Computed values

r2SCAN meta-GGA predicts that AgCsF5Zn (space group No. 15) has a largest atomic moment of 0.54 μB, a magnetisation of 0.00 T and a lead of parallel spins over the best other order of -2.7 meV per magnetic atom.
r2SCAN+U gives F4MoNbO2 (space group No. 44) a largest atomic moment of 1.63 μB, a magnetisation of 0.00 T and a lead of parallel spins over the best other order of -18.6 meV per magnetic atom.
r2SCAN meta-GGA predicts that elpasolite Cs2F6KYb has a largest atomic moment of 0.96 μB, a magnetisation of 0.06 T and a lead of parallel spins over the best other order of 0.0 meV per magnetic atom.
r2SCAN meta-GGA gives AlC18Lu10Mn12 (space group No. 217) a largest atomic moment of 1.59 μB, a magnetisation of 0.00 T, a size of the spin polarisation at Fermi level of 0.0 % and a lead of parallel spins over the best other order of -81 meV per magnetic atom.